Crystal  Space group  Case  Theory  Linear expansion coefficient α at 300 K from MD with a DFT-corrected force field [ppm/K]
BaHfSiO5  C2/c  temperature: 1200  PET-MAD corrected by r2SCAN, by classical dynamics at 300 K  10.1
BaTa₂O₆  P-31m  temperature: 1200  PET-MAD corrected by r2SCAN, by classical dynamics at 300 K  6.6